{"formula": "an O dangling bond (backed by three Hf) near the interface of amorphous HfO2 on monolayer WS2", "case": "1.9 Å into the amorphous HfO2 from interface 1", "xc": "HSE06+D3(BJ)", "remark": "one site in one model", "net spin moment (charge state -1) [μB]": 0.00, "length of the O atom's shortest bond, to Hf (charge state -1) [Å]": 2.154, "intrinsic atomic orbital (IAO) charge of the O atom (charge state -1) [e]": -0.88}
{"formula": "interstitial H near the interface of nitrided SiO2 on the polar faces of 4H-SiC", "case": "3.5 Å into the amorphous SiO2 from interface 1, the Si face, (0001), of 4H-SiC against nitrided SiO2, bonded to 1 C at charge +1, bonded to 1 Si at charge -1", "xc": "DFT-HSE06", "remark": "one site in one model; its depth differs with its charge", "net spin moment (charge state -1) [μB]": 0.00, "length of the H atom's shortest bond, to Si (charge state -1) [Å]": 1.461, "intrinsic atomic orbital (IAO) charge of the H atom (charge state -1) [e]": -0.19}